Compound, Space group, Method, net magnetization [μB per atom]
SrGe2O5, Pnma, r2SCAN, 0.00